low-density a-InGaZnO4 model with ρ = 5.53 g·cm⁻³, O atom (bonded to 4 In; to 3 In and 1 Ga without the defect; 2.97 Å from the defect) at interstitial H (charge -1; as H on metal; nearest metals In at 1.7 Å, Zn at 2.7 Å, In at 2.7 Å, Zn at 3.9 Å and Ga at 3.9 Å) by LAK on r²SCAN geometries (remark: such values missed their lab check; a learned potential made the glass; usually not the lowest form at this charge; includes a lasting rearrangement of the glass) -> ¹⁷O quadrupolar coupling constant C_Q -3.28 MHz